According to hybrid DFT (HSE06), AuPdNaO4 in Imma, orthorhombic has a calculated smallest valence-to-conduction band separation at the same k-point of 1.42 eV, a calculated band gap in the presence of spin-orbit coupling of 1.42 eV and a calculated smallest direct gap including spin–orbit coupling (SOC) of 1.48 eV.
At the DFT (r2SCAN) level, Ba3CaLa2Cu6O13 in Cm shows a hole mass along the b-axis of 0.36 m_0 and an effective hole mass parallel to a of 0.38 m_0.
At the r2SCAN+rVV10 level, β-Tl2UO8Te2 shows an average net Bader charge per Tl atom of 0.80 e, an average net Bader charge per U atom of 3.05 e, an average net Bader charge per Te atom of 2.34 e and an average net Bader charge per O atom of -1.17 e.
According to DFT (r2SCAN), CuPt6W in P4/mmm, tetragonal has an average net Bader charge per W atom of 1.47 e, an average net Bader charge per Pt atom of -0.32 e and an average net Bader charge per Cu atom of 0.43 e.